W$_5$TiN$_6$ (tungsten titanium nitride) (space group P3m1) | r2SCAN | volume per atom: 11.7 A^3/atom
InSe$_3$ (indium selenide) (space group P1) | rSCAN | theoretical bandgap energy: 0.91 eV
Pd-Cu-Ga compound Pd$_3$CuGa$_2$ (space group P4/mmm) | MACE-MPA-0 (machine-learned potential) | volume per atom: 14.5 A^3/atom
MgCdZn2S4 (space group P3m1) | r²SCAN+D3(BJ) | conduction-band effective mass: 0.21 m0